Task: estimate the EAM (force field) result for TaMo$_{4}$ in I4/m ((001)-plane biaxial strain: +2.4%).
Answer: strain energy per atom 23.85 meV per atom and average in-plane stress (σ$_{xx}$ + σ$_{yy}$)/2 (tensile > 0) 9.664 GPa